According to HSE06+D3, a neutral sulfur vacancy defect in Bi2 In3 S9 Tl1 (space group P2_1/m) (S-rich limit) has a formation energy E_f of 0.96 eV.